G0W0@r2SCAN predicts that SnIn₂Rh₂ in P-3m1, No. 164 has a τ_e at 2 eV (G₀W₀) of 12.5 fs, an inelastic mean free path of electrons at 2 eV from one-shot GW of 8.1 nm, an inelastic mean free path of electrons at 5 eV from one-shot GW of 2.83 nm, a hot-hole lifetime at 2 eV (G0W0) of 5.4 fs and a G0W0 hole inelastic mean free path at 2 eV of 1.1 nm.
G0W0@r2SCAN gives W₂B in I4/mcm, No. 140 a τ_e at 2 eV (G₀W₀) of 9.3 fs, an inelastic mean free path of electrons at 2 eV from one-shot GW of 5.4 nm, an inelastic mean free path of electrons at 5 eV from one-shot GW of 0.9 nm, a hot-hole lifetime at 2 eV (G0W0) of 9.4 fs and a G0W0 hole inelastic mean free path at 2 eV of 4.2 nm.
G0W0@r2SCAN predicts that Hf₃MgN₄ in Pm-3m, No. 221 has a τ_e at 2 eV (G₀W₀) of 9.2 fs, an inelastic mean free path of electrons at 2 eV from one-shot GW of 7.1 nm, an inelastic mean free path of electrons at 5 eV from one-shot GW of 1.52 nm, a hot-hole lifetime at 2 eV (G0W0) of 6.0 fs and a G0W0 hole inelastic mean free path at 2 eV of 4.9 nm.
G0W0@r2SCAN gives D019 Ti3In in P63/mmc a τ_e at 2 eV (G₀W₀) of 3.4 fs, an inelastic mean free path of electrons at 2 eV from one-shot GW of 0.6 nm, an inelastic mean free path of electrons at 5 eV from one-shot GW of 0.3 nm, a hot-hole lifetime at 2 eV (G0W0) of 2.4 fs and a G0W0 hole inelastic mean free path at 2 eV of 0.6 nm.
G0W0@r2SCAN gives Pd2AgAu in R3m a τ_e at 2 eV (G₀W₀) of 9.2 fs, an inelastic mean free path of electrons at 2 eV from one-shot GW of 11.9 nm, an inelastic mean free path of electrons at 5 eV from one-shot GW of 2.8 nm, a hot-hole lifetime at 2 eV (G0W0) of 1.8 fs and a G0W0 hole inelastic mean free path at 2 eV of 0.4 nm.
G0W0@r2SCAN predicts that Y2Ni2Sn in Immm has a τ_e at 2 eV (G₀W₀) of 4.3 fs, an inelastic mean free path of electrons at 2 eV from one-shot GW of 1.8 nm, an inelastic mean free path of electrons at 5 eV from one-shot GW of 0.53 nm, a hot-hole lifetime at 2 eV (G0W0) of 4.1 fs and a G0W0 hole inelastic mean free path at 2 eV of 0.5 nm.
G0W0@r2SCAN gives Co3Ge2Si in P1 a τ_e at 2 eV (G₀W₀) of 6.5 fs, an inelastic mean free path of electrons at 2 eV from one-shot GW of 2.1 nm, an inelastic mean free path of electrons at 5 eV from one-shot GW of 1.8 nm, a hot-hole lifetime at 2 eV (G0W0) of 2.8 fs and a G0W0 hole inelastic mean free path at 2 eV of 0.38 nm.
G0W0@r2SCAN gives rock-salt TiN in Fm-3m a τ_e at 2 eV (G₀W₀) of 2.7 fs, an inelastic mean free path of electrons at 2 eV from one-shot GW of 0.67 nm, an inelastic mean free path of electrons at 5 eV from one-shot GW of 0.4 nm, a hot-hole lifetime at 2 eV (G0W0) of 5.1 fs and a G0W0 hole inelastic mean free path at 2 eV of 4.1 nm.
G0W0@r2SCAN predicts that FeSi-type AlPt has a τ_e at 2 eV (G₀W₀) of 15.4 fs, an inelastic mean free path of electrons at 2 eV from one-shot GW of 9.6 nm, an inelastic mean free path of electrons at 5 eV from one-shot GW of 3.8 nm, a hot-hole lifetime at 2 eV (G0W0) of 11.8 fs and a G0W0 hole inelastic mean free path at 2 eV of 3.4 nm.
G0W0@r2SCAN gives PdNiTe in P4/nmm, No. 129 a τ_e at 2 eV (G₀W₀) of 5.4 fs, an inelastic mean free path of electrons at 2 eV from one-shot GW of 3.2 nm, an inelastic mean free path of electrons at 5 eV from one-shot GW of 1.7 nm, a hot-hole lifetime at 2 eV (G0W0) of 2.1 fs and a G0W0 hole inelastic mean free path at 2 eV of 0.4 nm.
G0W0@r2SCAN predicts that InCu₄Lu in P6₃mc, No. 186 (start: r²SCAN) has a τ_e at 2 eV (G₀W₀) of 12.4 fs, an inelastic mean free path of electrons at 2 eV from one-shot GW of 3.2 nm, a hot-hole lifetime at 2 eV (G0W0) of 20.2 fs, a G0W0 hole inelastic mean free path at 2 eV of 4.7 nm and an inelastic mean free path of electrons at 5 eV from one-shot GW of 1.47 nm.
G0W0@r2SCAN predicts that CdAu₃ in Pm-3m, No. 221 has a τ_e at 2 eV (G₀W₀) of 17.3 fs, an inelastic mean free path of electrons at 2 eV from one-shot GW of 20.8 nm, an inelastic mean free path of electrons at 5 eV from one-shot GW of 5.5 nm, a hot-hole lifetime at 2 eV (G0W0) of 19.4 fs and a G0W0 hole inelastic mean free path at 2 eV of 12.6 nm.
G0W0@r2SCAN predicts that Sc6Mg2N in Fm-3m has a τ_e at 2 eV (G₀W₀) of 2.6 fs, an inelastic mean free path of electrons at 2 eV from one-shot GW of 0.49 nm, an inelastic mean free path of electrons at 5 eV from one-shot GW of 0.2 nm, a hot-hole lifetime at 2 eV (G0W0) of 1.7 fs and a G0W0 hole inelastic mean free path at 2 eV of 0.9 nm.
G0W0@r2SCAN predicts that SnZnCu₂Se₄ in I-42m, No. 121 has a τ_e at 2 eV (G₀W₀) of 12.2 fs, an inelastic mean free path of electrons at 2 eV from one-shot GW of 4.1 nm, an inelastic mean free path of electrons at 5 eV from one-shot GW of 1.6 nm, a hot-hole lifetime at 2 eV (G0W0) of 4.1 fs and a G0W0 hole inelastic mean free path at 2 eV of 0.3 nm.
G0W0@r2SCAN gives ScMgSn in I4/mmm a τ_e at 2 eV (G₀W₀) of 6.5 fs, an inelastic mean free path of electrons at 2 eV from one-shot GW of 1.5 nm, an inelastic mean free path of electrons at 5 eV from one-shot GW of 0.71 nm, a hot-hole lifetime at 2 eV (G0W0) of 4.8 fs and a G0W0 hole inelastic mean free path at 2 eV of 2.5 nm.
G0W0@r2SCAN gives AgAsSe₂ in R-3m, No. 166 a τ_e at 2 eV (G₀W₀) of 21.6 fs, an inelastic mean free path of electrons at 2 eV from one-shot GW of 15.1 nm, an inelastic mean free path of electrons at 5 eV from one-shot GW of 2.2 nm, a hot-hole lifetime at 2 eV (G0W0) of 18.8 fs and a G0W0 hole inelastic mean free path at 2 eV of 14.2 nm.
G0W0@r2SCAN gives ZrMgSb in I4/mmm, No. 139 a τ_e at 2 eV (G₀W₀) of 6.2 fs, an inelastic mean free path of electrons at 2 eV from one-shot GW of 2.5 nm, an inelastic mean free path of electrons at 5 eV from one-shot GW of 1.0 nm, a hot-hole lifetime at 2 eV (G0W0) of 7.0 fs and a G0W0 hole inelastic mean free path at 2 eV of 3.2 nm.
G0W0@r2SCAN predicts that RhCaP in P2₁3, No. 198 has a τ_e at 2 eV (G₀W₀) of 8.4 fs, an inelastic mean free path of electrons at 2 eV from one-shot GW of 2.2 nm, an inelastic mean free path of electrons at 5 eV from one-shot GW of 0.5 nm, a hot-hole lifetime at 2 eV (G0W0) of 6.0 fs and a G0W0 hole inelastic mean free path at 2 eV of 0.7 nm.
G0W0@r2SCAN predicts that BiY₂Se in R-3m, No. 166 has a τ_e at 2 eV (G₀W₀) of 5.0 fs, an inelastic mean free path of electrons at 2 eV from one-shot GW of 2.5 nm, an inelastic mean free path of electrons at 5 eV from one-shot GW of 1.0 nm, a hot-hole lifetime at 2 eV (G0W0) of 12.3 fs and a G0W0 hole inelastic mean free path at 2 eV of 5.8 nm.
G0W0@r2SCAN gives GaCu₂Sc₃ in P-3m1, No. 164 a τ_e at 2 eV (G₀W₀) of 3.8 fs, an inelastic mean free path of electrons at 2 eV from one-shot GW of 1.06 nm, an inelastic mean free path of electrons at 5 eV from one-shot GW of 0.3 nm, a hot-hole lifetime at 2 eV (G0W0) of 3.7 fs and a G0W0 hole inelastic mean free path at 2 eV of 2.1 nm.
G0W0@r2SCAN predicts that In₃Se₂S₂ in C2/m, No. 12 (start: r²SCAN) has a τ_e at 2 eV (G₀W₀) of 4.7 fs, an inelastic mean free path of electrons at 2 eV from one-shot GW of 2.0 nm, a hot-hole lifetime at 2 eV (G0W0) of 14.5 fs, a G0W0 hole inelastic mean free path at 2 eV of 4.6 nm and an inelastic mean free path of electrons at 5 eV from one-shot GW of 1.3 nm.
G0W0@r2SCAN predicts that Nb₂ZrH₆ in Immm, No. 71 has a τ_e at 2 eV (G₀W₀) of 4.4 fs, an inelastic mean free path of electrons at 2 eV from one-shot GW of 2.2 nm, an inelastic mean free path of electrons at 5 eV from one-shot GW of 0.8 nm, a hot-hole lifetime at 2 eV (G0W0) of 4.3 fs and a G0W0 hole inelastic mean free path at 2 eV of 2.1 nm.
G0W0@r2SCAN predicts that Ta2B in I4/mcm has a τ_e at 2 eV (G₀W₀) of 10.4 fs, an inelastic mean free path of electrons at 2 eV from one-shot GW of 6.7 nm, an inelastic mean free path of electrons at 5 eV from one-shot GW of 1.1 nm, a hot-hole lifetime at 2 eV (G0W0) of 9.3 fs and a G0W0 hole inelastic mean free path at 2 eV of 2.5 nm.
G0W0@r2SCAN predicts that VScB₄ in P6/mmm, No. 191 has a τ_e at 2 eV (G₀W₀) of 6.2 fs, an inelastic mean free path of electrons at 2 eV from one-shot GW of 1.9 nm, an inelastic mean free path of electrons at 5 eV from one-shot GW of 0.8 nm, a hot-hole lifetime at 2 eV (G0W0) of 10.4 fs and a G0W0 hole inelastic mean free path at 2 eV of 5.6 nm.